Computed values

Formula, Space group, System, Functional, Result
Ba₂ZrTiO₆, Fm3̄m, "+1.5% [111] uniaxial strain, lateral dimensions fixed", r²SCAN, "lowest q = 0 optical phonon frequency ν_opt (minus sign if imaginary) 70.60 cm⁻¹; orientationally averaged electronic relative permittivity εr,∞ 5.137; polarization-averaged long-wavelength refractive index 2.267; Δn (ne − no) 0.009"
Mg₃ZnSe₄, R3̄m, -, r²SCAN+D3(BJ), direction-averaged hole mass mh (harmonic mean) 0.607 mₑ